| formula | space group | case | functional | remark | specific surface energy [J/m2] | observed |
|---|---|---|---|---|---|---|
| Cu (copper) | Fm$\bar{3}$m, #225 | (110)-oriented surface, 8.7-Å-thick slab | SevenNet-l3i5 (machine-learned potential) | - | 1.6 | Cu (Fm-3m): mean surface energy 1.7 J/m² (approximate, solid-vapour) |
| beta-tin silicon | - | (110)-oriented surface, 6.7-Å-thick slab | WC | doubtful: it includes the strain energy of another functional's geometry | 1.3 | Si (Fd-3m): surface energy 1.81 J/m² (single crystal, (110) face, double cantilever beam) |
| Li$_{2}$ClF | P4/mmm, #123 | (110)-oriented surface, 9.5-Å-thick slab | PBEsol+D3(BJ) | doubtful: the cells may differ in a second way, such as a distortion that only some of them made, so their differences needn't come from the stated change | 0.2 | - |
| MnP-type PdGe | Pnma | (001) surface, 6.3 Å film | PBE | - | 1.1 | - |
| InGaAs2 | Cm | (010) surface, 4.1 Å film | PET-OMAD-S (machine-learned potential) | - | 0.5 | - |
| wurtzite gallium antimonide | P6$_{3}$mc, #186 | (10$\bar{1}$0)-oriented surface, 15.2-Å-thick slab | r²SCAN+rVV10 | doubtful: it includes the strain energy of another functional's geometry | 0.6 | - |
| SrCaSi | Pnma | (001) surface, 13.5 Å film | PBE | doubtful: it includes the strain energy of another functional's geometry | 0.8 | - |
| beta-Ge3N4 | P63/m | (0001) surface, 7.8 Å film | WC | doubtful: it includes the strain energy of another functional's geometry | 2.1 | - |
| wurtzite InN | P63mc | (11-20) surface, 7.1 Å film | PBE+D4 | doubtful: it includes the strain energy of another functional's geometry | 1.6 | - |
| TiMoN$_{2}$ | P$\bar{3}$m1, #164 | (10$\bar{1}$0)-oriented surface, 9.8-Å-thick slab | r2SCAN | doubtful: it includes the strain energy of another functional's geometry | 2.0 | - |
| bcc iron | - | (001)-oriented surface, 21.3-Å-thick slab | PBE+rVV10L | doubtful: it includes the strain energy of another functional's geometry | 3.0 | Fe (δ, Im-3m): mean surface energy 1.91 J/m² (at melting point, in argon, zero creep) |
| NaSnP | P6$_{3}$mc, #186 | (11$\bar{2}$0)-oriented surface, 3.8-Å-thick slab | r2SCAN | doubtful: it includes the strain energy of another functional's geometry | 0.6 | - |
| ordered Sc$_{0.6}$Al$_{0.4}$N | C2/m, #12 | (100)-oriented surface, 17.7-Å-thick slab | PBE | doubtful: it includes the strain energy of another functional's geometry | 3.3 | - |
| ordered CaGeSe$_{1.5}$Te$_{1.5}$ | Cm, #8 | (010)-oriented surface, 9.6-Å-thick slab | PET-OMAD-S (machine-learned potential) | - | 0.3 | - |
| Mg3Zn2O5 | C2/m | (100) surface, 8.6 Å film | TPSS | doubtful: it includes the strain energy of another functional's geometry | 2.7 | - |
| karrooite (magnesium dititanate) | Cmcm, #63 | (001)-oriented surface, 9.9-Å-thick slab | SevenNet-l3i5+D3(BJ) (machine-learned potential) | - | 1.4 | - |